DFT results

PbGeO4 [I41/a], (100) surface by r2SCAN (remark: perhaps lowered by a distortion) → surface energy σ 0.94 J/m²
CsMo<sub>3</sub>Se<sub>3</sub>(31-40) surface [P6<sub>3</sub>/m] by r²SCAN+rVV10 → surface energy σ 0.34 J/m²
TaPt2 [Cmcm], (010) surface by r2SCAN → surface energy σ 1.94 J/m²
Mn2Fe7Si3 [P-1], (1-10) surface by r2SCAN → surface energy σ 1.77 J/m²
Na<sub>3</sub>Ca<sub>2</sub>TaO<sub>6</sub>(103) surface [Fddd] by r2SCAN → surface energy σ 0.80 J/m²
Tb5Ag2Sb [Fmmm], (010) surface by r²SCAN+rVV10 → surface energy σ 1.17 J/m²
InRh<sub>3</sub>Te<sub>2</sub>S<sub>3</sub>(010) surface [P2<sub>1</sub>2<sub>1</sub>2<sub>1</sub>] by r²SCAN+rVV10 → surface energy σ 0.98 J/m²
Sc<sub>3</sub>ThZrCN<sub>4</sub>(101) surface [Cm] by r2SCAN → surface energy σ 1.29 J/m²
AgBeGaO3 [R3m], (10-11) surface by r2SCAN (remark: may be polar) → surface energy σ 1.08 J/m²
CdIn<sub>2</sub>GeN<sub>4</sub>(210) surface [Pmn2<sub>1</sub>] by r2SCAN → surface energy σ 1.53 J/m²
cubic perovskite BaNbO<sub>3</sub>(210) surface [Pm-3m] by r²SCAN+rVV10 → surface energy σ 1.71 J/m²
Sc<sub>3</sub>WRe<sub>5</sub>(132) surface [Imma] by r2SCAN → surface energy σ 2.88 J/m²
Ni<sub>3</sub>Pt<sub>7</sub>(510) surface [C2/m] by r2SCAN → surface energy σ 1.69 J/m²
ordered CaTe<sub>0.25</sub>S<sub>0.75</sub>(31-1) surface [C2/m] by r²SCAN+rVV10 → surface energy σ 0.53 J/m²
BiNbO5 [Cc], (20-1) surface by r2SCAN → surface energy σ 0.67 J/m²
TlCd<sub>2</sub>O<sub>2</sub>(BO<sub>3</sub>) [P2/m], (111) surface by r2SCAN (remark: may be polar) → surface energy σ 0.74 J/m²
TaW<sub>2</sub>Co<sub>2</sub>NiB<sub>3</sub>(001) surface [Pnma], spin polarisation off by r2SCAN → surface energy σ 3.59 J/m²
LaNb<sub>3</sub>O<sub>9</sub>(001) surface [Pna2<sub>1</sub>] by PBEsol (remark: may be polar) → surface energy σ 1.04 J/m²
TiS5 [Cmcm], (041) surface by r²SCAN+D4 → surface energy σ 0.23 J/m²
LaAg35 [P-6m2], (10-10) surface by r2SCAN → surface energy σ 0.85 J/m²
D03 Fe<sub>3</sub>Co(110) surface [Fm-3m] by r2SCAN → surface energy σ 2.60 J/m²
Ba<sub>2</sub>Cd<sub>3</sub>O<sub>5</sub>(201) surface [C2/m] by r2SCAN → surface energy σ 0.83 J/m²
Ni<sub>3</sub>CuAl<sub>4</sub>(110) surface [Im-3m], spin polarisation off by r2SCAN → surface energy σ 1.62 J/m²
Sn<sub>3</sub>BN<sub>3</sub>(10-10) surface [P6<sub>3</sub>/m] by r2SCAN → surface energy σ 0.41 J/m²
YSc<sub>3</sub>C<sub>3</sub>(32-51) surface [R3c] by r2SCAN (remark: may be polar) → surface energy σ 1.77 J/m²
Ru2RhGe3 [P212121], (010) surface by r2SCAN → surface energy σ 1.44 J/m²
Ba9Pd6O2 [R3], (11-20) surface by r2SCAN → surface energy σ 0.53 J/m²
Ti<sub>2</sub>Mo<sub>2</sub>N<sub>5</sub>(103) surface [C2/m] by r2SCAN → surface energy σ 1.39 J/m²
BaPt2Au3 [P6/mmm], (21-30) surface by r2SCAN → surface energy σ 1.07 J/m²
KMo4O6 [P4/mbm], (110) surface by PBEsol → surface energy σ 0.65 J/m²
LaGaC<sub>6</sub>(0001) surface [P6/mmm] by r²SCAN+D4 → surface energy σ 0.18 J/m²
KSnCl<sub>3</sub>(013) surface [Pna2<sub>1</sub>] by r²SCAN+rVV10 → surface energy σ 0.21 J/m²